Simulation summary

Calculations on Hf2TaSe3Te3 [P3m1] (-1.5% biaxial strain in the (0001) plane) with r2SCAN+D3(BJ) yield a lattice parameter along the a axis of 3.698 Å, a unit-cell edge length c of 19.74 Å, a ρ_calc of 8.221 g/cm³, a mean nearest-neighbour (NN) spacing of 2.723 Å, a shortest Se–X distance (X in the first shell) of 2.615 Å and a longest Se–neighbour distance in the first coordination sphere of 2.659 Å.
Calculations on ullmannite-type IrSbSe [P213] with DFT (PBEsol) yield a B0 of 151 GPa.